Computed values

clean anatase TiO2(101), F atom (in ClF2; bonded to Cl; F-Cl 1.64 Å) of reacted ClF3 (split into ClF2 (on O) and F (on Ti)), areal coverage of 0.86 per square nanometer | HSE06 ΔSCF on r2SCAN+rVV10 geometries (remark: not checked against measurements; other products may be lower; less sure, as electrons probably drifted into a level that the hole pulls down) | EB(F 1s) minus mean EB of the 3 F bonded to Cl in gaseous ClF3: -0.77 eV